Computed values

ZrTe<sub>3</sub>(001) (P2<sub>1</sub>/m) on KDyS<sub>2</sub>(10-14) (R-3m) by r2SCAN+rVV10 (remark: this method failed a lab check: work of separation) → W<sub>sep</sub> 0.38 J/m^2